Calculated properties

monoclinic zirconium oxide, (Y(Zr)–Cl(O)) defect complex, charge +1, spin 1/2, on the O site with 3 Zr at a mean 2.09 Å, about C1 symmetry, nucleus: Cl with 2 O at 2.37 to 2.70 Å, 3 Zr at 2.47 to 3.03 Å and 1 Y at 2.74 Å, part of the defect, 2.37 Å from the atom with the most spin; r2SCAN on HSE06 geometries (remark: this charge is never the stable one; the isotropic part lacks core polarization; in a test radical the isotropic part was over 25% off the all-electron value); isotropic hyperfine parameter A_iso of chlorine-35: 67.2 MHz; anisotropic HFCC b for ³⁵Cl (A∥ = a_iso + 2b): 27.8 MHz
4H-SiC (P63mc), C on Si's site next to Cl on C's site, 4H polytype, charge 0, spin 1/2, on the hexagonal site of C and the quasi-cubic site of Si, about Cs symmetry, nucleus: Cl with 3 Si at 2.18 to 2.51 Å, part of the defect, 2.51 Å from the atom with the most spin; PBEsol on HSE06 geometries (remark: the isotropic part lacks core polarization; in a test radical the isotropic part was over 25% off the all-electron value); isotropic hyperfine parameter A_iso of chlorine-35: 31.0 MHz; anisotropic HFCC b for ³⁵Cl (A∥ = a_iso + 2b): 2.60 MHz